Simulation summary

orthorhombic TaSbO4 (space group #52) was studied in r2SCAN, where its O 2p orbital occupancy per atom equals 4.9 and its occupied O 2p band centre relative to the VBM equals -3.00 eV. monoclinic CsH3PO3F (space group #14) was studied in r2SCAN+rVV10, where its O 2p orbital occupancy per atom equals 5.0, its occupied O 2p band centre relative to the VBM equals -2.21 eV, its F 2p orbital occupancy per atom equals 5.7 and its occupied F 2p band centre relative to the VBM equals -2.58 eV. tetragonal Mg2TiRh4Sn (space group #123) was studied in r2SCAN, where its Sn 5p orbital occupancy per atom equals 3.0 and its centroid of the occupied Sn 5p PDOS (EF = 0) equals -4.37 eV. triclinic C13H10F3NO2 (space group #2) was studied in r2SCAN+rVV10, where its N 2p orbital occupancy per atom equals 3.6, its occupied N 2p band centre relative to the VBM equals -5.73 eV, its F 2p orbital occupancy per atom equals 5.0 and its occupied F 2p band centre relative to the VBM equals -7.11 eV.